Within DD-PBE0 on HSE06 geometries, antisite N on the B sublattice (N_B) in h-boron nitride (P63/mmc, no. 194) (at the measured lattice, charge -1, spin 1/2, about Cs symmetry, nucleus: N with 2 B at 1.38 Å, 2.19 Å from the atom with the most spin) (remark: a lower, rearranged state exists; the sign means little, as η is near 1) is found to have a quadrupole coupling eQVzz/h of ¹⁴N of -2.10 MHz.
A complex of Cd on the Ga site and Ca on the Ga site (Cd_Ga–Ca_Ga) in alpha-gallium nitride (charge -1, spin 1/2, about Cs symmetry, nucleus: N with 2 Ga at 1.90 Å, 1 Cd at 2.18 Å and 1 Ca at 2.24 Å, with the most spin) was studied in r²SCAN on HSE06 geometries, where its quadrupole coupling eQVzz/h of ¹⁴N equals 3.61 MHz and its net spin on the atom (in its Voronoi cell) equals 0.656 electrons.
Within r²SCAN on HSE06 geometries, Fe on the Al site (Fe_Al) in wurtzite aluminum nitride (P63mc, no. 186) (charge 0, spin 5/2, about C3v symmetry, nucleus: N with 3 Al at 1.88 to 1.89 Å and 1 Fe at 1.95 Å, 1.95 Å from the atom with the most spin, mean of 3 alike) is found to have a quadrupole coupling eQVzz/h of ¹⁴N of 0.30 MHz and a net spin on the atom (in its Voronoi cell) of 0.193 electrons.